Simulation summary

- BiInPt5 [P4/mmm, No. 123], neutral Va(Pt) center (12-fold site), 28-atom cell: LDA N(E) within ~0.4 eV of E_F 0.433 states/eV per atom
- AuBa3 [Cmcm, No. 63], (1 1 0) slab, 4.2 Å film: HSE06 calculated electronic band gap 0.00 eV
- L21 GaCo2Ta: PBEsol N(E) within ~0.2 eV of E_F 0.435 states/eV per atom, average Fermi velocity 2.854 10⁵ m/s, spin polarisation near the Fermi level 9.86 %, maximum local spin moment 0.994 μ_B
- NiAs-type MgTe: PBEsol B_0 50 GPa